compound & symmetry & functional & result \\
\hline
AgRhS₂ & R3m & r2SCAN with spin-orbit coupling & electronic band gap E_g at the r²SCAN+SOC level 0.81 eV \\
CsCd₂AsI₂ & P4̄m2 & r2SCAN+rVV10 & mean atomic volume 37 Å^3/atom \\